First-principles data

Al8PAs3Sb4 [C2] (+1.5% uniaxial strain along [010], other dimensions held) was studied in PBEsol, where its theoretical band gap equals 1.14 eV. trigonal Ir7Mn2 [P-31m, no. 162] was studied in PET-OMat-S (machine-learned potential) (remark: not the ground state), where its volume equals 14.1 Å³ per atom. rhombohedral ordered Zr0.25Ti0.75Te2 [R-3m, no. 166] was studied in HSE06+D3(BJ), where its volume equals 26.3 Å³ per atom. monoclinic PdCo2Pt5Ni2 [P2/m, no. 10] ([100] axis strained uniaxially by +1%) was studied in PBEsol, where its volume equals 13.4 Å³ per atom. Within r2SCAN+SOC, orthorhombic Nb3W6Ta2Mo [Immm, no. 71] is found to have a theoretical band gap of 0.00 eV. orthorhombic Na2PtS2 [Immm, no. 71] was studied in SCAN (remark: doubtful), where its mean electron mass equals 0.43 electron masses. KHSe [P21/m] was studied in r2SCAN (remark: doubtful: it relaxed to a cell whose proportions differ from the given one's by over 8%), where its hole mass (harmonic mean over directions) equals 0.911 m_e, its shear modulus (Hill average) equals 6.34 GPa, its Young's modulus (Hill average) equals 16.56 GPa, its Poisson's ratio (Hill average) equals 0.306 and its longitudinal speed of sound in a polycrystal equals 2.977 km/s. monoclinic TiVO4 [C2/m, no. 12] was studied in CHGNet 0.3.0 (machine-learned potential) (remark: without LO-TO splitting), where its top optical phonon equals 730 cm⁻¹. Within SevenNet-0 (machine-learned potential), tetragonal LaFeSi [P4/nmm, no. 129] ((100)-plane biaxial strain: -1.5%) is found to have a volume of 19.7 Å³ per atom. Within r2SCAN, Ir2AgCu3Al2 [R3m] (on the lattice of Ni2AgCu3Al2) is found to have a theoretical band gap of 0.00 eV. Within PBEsol, rhombohedral Sc4AgGa2In [R-3m, no. 166] (at p = 8 GPa) is found to have a density of states within about 0.2 eV of the Fermi level of 0.846 states/eV per atom. Within PBEsol, orthorhombic La4In5Se13 [Pbam, no. 55] is found to have an elastic Debye temperature of 214.2 K. Within vdW-DF3-opt1, cubic KBaTa2O6 [Fm-3m, no. 225] is found to have a volume of 13.1 Å³ per atom. Within r2SCAN, Hf3ZrP4 [P3m1] is found to have a density of states within about 0.2 eV of the Fermi level of 0.265 states/eV per atom. Sr2NaO2I [R-3m] was studied in SevenNet-l3i5 (machine-learned potential), where its volume equals 26.4 Å³ per atom. Within PBEsol, trigonal RhCu5 [P-3m1, no. 164] is found to have a density of states within about 0.2 eV of the Fermi level of 0.550 states/eV per atom.